orthorhombic TlCdZrF<sub>7</sub> (Cmcm) / r2SCAN (remark: has imaginary modes) / most imaginary phonon frequency -44 cm-1 / highest phonon frequency 593 cm-1 / highest longitudinal phonon frequency at gamma 592 cm-1
orthorhombic SrLaAgSe<sub>3</sub> (Cmcm) / r2SCAN+rVV10 (remark: has imaginary modes) / most imaginary phonon frequency -23 cm-1 / highest phonon frequency 201 cm-1 / highest longitudinal phonon frequency at gamma 201 cm-1
orthorhombic LuScO<sub>3</sub> (Pnma) / r2SCAN (remark: has imaginary modes) / most imaginary phonon frequency -19 cm-1 / highest phonon frequency 711 cm-1 / highest longitudinal phonon frequency at gamma 711 cm-1
orthorhombic TlTaSe<sub>3</sub> (Pnma) / r2SCAN+rVV10 (remark: has imaginary modes) / most imaginary phonon frequency -27 cm-1 / highest phonon frequency 281 cm-1 / highest longitudinal phonon frequency at gamma 281 cm-1
monoclinic BaAuSbSe<sub>3</sub> (P2<sub>1</sub>/m) / r2SCAN+rVV10 (remark: has imaginary modes) / most imaginary phonon frequency -46 cm-1 / highest phonon frequency 193 cm-1 / highest longitudinal phonon frequency at gamma 193 cm-1
rutile TiO<sub>2</sub> / r2SCAN (remark: has imaginary modes) / most imaginary phonon frequency -22 cm-1 / highest phonon frequency 812 cm-1
tetragonal Ca<sub>2</sub>FeAsO<sub>6</sub> (P4mm) / r2SCAN+U (remark: has imaginary modes) / most imaginary phonon frequency -19 cm-1 / highest phonon frequency 829 cm-1 / highest longitudinal phonon frequency at gamma 823 cm-1
tetragonal CaMnMo<sub>2</sub>O<sub>8</sub> (I-4m2) / r2SCAN+U (remark: has imaginary modes) / most imaginary phonon frequency -72 cm-1 / highest phonon frequency 975 cm-1
orthorhombic SrTaO<sub>2</sub>N (Ima2) / r2SCAN (remark: has imaginary modes) / most imaginary phonon frequency -125 cm-1 / highest phonon frequency 1015 cm-1 / highest longitudinal phonon frequency at gamma 1015 cm-1
orthorhombic In<sub>2</sub>Cr<sub>2</sub>F<sub>7</sub> (Cmmm) / r2SCAN+U+rVV10 (remark: has imaginary modes) / most imaginary phonon frequency -231 cm-1
rhombohedral LiZr<sub>2</sub>(AsO<sub>4</sub>)<sub>3</sub> (R-3c) / r2SCAN (remark: has imaginary modes) / most imaginary phonon frequency -93 cm-1 / highest phonon frequency 1035 cm-1 / highest longitudinal phonon frequency at gamma 1035 cm-1
K3NiO2 (P42/mnm) / r2SCAN (remark: has imaginary modes) / most imaginary phonon frequency -25 cm-1 / highest phonon frequency 723 cm-1 / highest longitudinal phonon frequency at gamma 720 cm-1